Calculated properties

At the r2SCAN+rVV10 level, In3GaN3As(11-20) (#156) (7.1 Å thick layer) shows an ionization energy of 4.7 eV. At the PBE level, a freestanding sheet of Ta2Mo2O11 (#166) (layer number N = 1) (remark: doubtful: it includes the strain energy of another functional's geometry) shows an energy of formation of -2.4 eV/atom. According to LDA, perovskite CaMnO3(100) (#62) (5.3 Å thick layer) (remark: not the ground state) has a surface energy of 1.4 J/m2. According to PBEsol, P at the C position (PC) in Hf2CN (#166) (12.5% P substitution) has a density of states within about 0.4 eV of the Fermi level of 0.238 states/eV per atom. At the LDA level, Cd substituting for In (next to 1 As and 3 P) in In3Al2P2As3 (Cm) (1 in 9) (remark: doubtful: it includes the strain energy of another functional's geometry) shows a substitution energy of 0.8 eV. According to optB86b-vdW, the (100) surface of FeTeS (Pmn21) (7.2 Å film) (remark: doubtful) has a calculated band gap of 0.0 eV. At the RPBE level, TaMo2(100) (#69) (4.8 Å thick layer) shows a density of states within about 0.2 eV of the Fermi level of 1.509 states/eV per atom. At the PBE+D3(BJ) level, a freestanding sheet of ZrS2 (#164) (2L) shows a mean distance to the nearest neighbour of 2.559 Å, a height between the outermost atoms of 8.669 Å and a mean spacing of the layers of 5.745 Å. At the PBE level, La substituting for Ba in Ba2HfS4 (I4/mmm) (10% La) shows a calculated widest gap near the Fermi level of 1.103 eV and a calculated gap between filled and empty levels of 0.000 eV. According to r2SCAN, norsethite BaMgC2O6(11-20) (#166) (7.5 Å thick layer) has a mean distance to the nearest neighbour of 1.496 Å, a distance between the film's outermost nuclei of 7.016 Å and a shortest distance between two atoms of 1.259 Å. At the PBE level, Al2ZnO4 spinel (Fd-3m) shows an energy of formation of -2.6 eV/atom. As measured, it has a formation enthalpy of -2071 kJ/mol, or -3.0668 eV/atom (298 K). At the PBEsol level, substitutional Ag (AgAu) in face-centered cubic Au (1 in every 27 substituted) (remark: doubtful) shows a density of states within about 0.4 eV of the Fermi level of 0.342 states/eV per atom. According to HSE06, a sheet of GeCrTe3 has a calculated widest gap near the Fermi level of 0.975 eV, a calculated gap between filled and empty levels of 0.975 eV and a largest spin moment on one atom of 3.362 μB. According to PBEsol, B2 CsCl(110) (14.4 Å thick layer) has an ionization energy of 5.5 eV. Experiment gives CsCl (Pm-3m) an ionisation energy of 7.71 eV (photoelectric threshold). At the PBEsol level, the (0001) surface of trigonal Te (P3121) (18.0 Å film) shows a distance between the film's outermost nuclei of 15.35 Å. According to PBE+D3(BJ), a neutral Te-on-Pt antisite (TePt) in 1T-PtTe2 (27-atom supercell) (remark: doubtful: the cell, or its vacuum, may be too small for this result) has a mean outward shift of the defect site's first shell of neighbours of 0.208 Å and a largest shift of a host atom of 0.208 Å. According to PBEsol, sinoite (Si2N2O) has a shear modulus (Hill average) of 92.72 GPa and a Young's modulus (Hill average) of 223.0 GPa. As measured, Si2N2O (Cmc21) has a shear modulus of 92 GPa (ceramic, hot-pressed) and a Young's modulus of 220 GPa (ceramic, hot-pressed). At the vdW-DF-cx level, a sheet of TaWS4 (Cm) (2 layers) shows a density of states within about 0.2 eV of the Fermi level of 0.411 states/eV per atom. According to LDA, Pt2InAs (#31) has a lowest optical phonon at the zone centre (negative if imaginary) of 55.91 cm⁻¹. According to r2SCAN, PdNiGe2 (#31) (remark: doubtful: it includes the strain energy of another functional's geometry) has an energy of formation of -0.3 eV/atom. According to PBEsol, Li4SiGeO6(010) (#8) (14.2 Å thick layer) has a calculated band gap of 4.1 eV. At the SevenNet-0 (machine-learned potential) level, Mo3Re (Pm-3n) shows a bulk modulus of 312 GPa. At the RPBE level, a neutral vacant O site (VO) (next to 2 Ir and 1 Rh) in RhIrO4 (#65) (24-atom supercell) shows a density of states within about 0.4 eV of the Fermi level of 0.512 states/eV per atom. According to LDA, a neutral Al interstitial (Al_i) in dhcp Al (48-site supercell, all Δμ = 0 relative to the elemental phases) (remark: doubtful: it includes the strain energy of another functional's geometry) has a defect formation energy of 2.0 eV. At the PET-OMAD-S (machine-learned potential) level, In4P2AsSb (Pm) shows a volume of 28 Å³/atom. According to PBEsol, a neutral Sn-on-Ge antisite (SnGe) (site 1 of 3) in SnGe (#156) (24-atom supercell, Ge-rich conditions) has a defect formation energy of -0.1 eV. According to LDA, beta-Ga2O3(100) (11.9 Å thick layer) has an ionization energy of 7.4 eV. At the r2SCAN level, a neutral vacant W site (VW) in α-WSi2 (+1% biaxial (001) strain, 27-atom supercell, W-rich conditions) (remark: doubtful: it includes the strain energy of another functional's geometry) shows a defect formation energy of 3.6 eV. At the MACE-MPA-0 (machine-learned potential) level, Na2GeS3 (#36) shows a bulk modulus of 28 GPa. At the HSE06@PBE level, a freestanding sheet of HfZrS2Se2 (#8) (3L) (remark: doubtful) shows an electron affinity of 4.9 eV. According to LAK, a freestanding sheet of BiSb3Se3Te3 (#8) (2L) (remark: doubtful) has an ionization energy of 4.5 eV. At the PW91 level, a (110)-cut slab of NiAl (t ≈ 8 Å, outermost Al atoms replaced with Pt) shows a density of states within about 0.2 eV of the Fermi level of 0.784 states/eV per atom.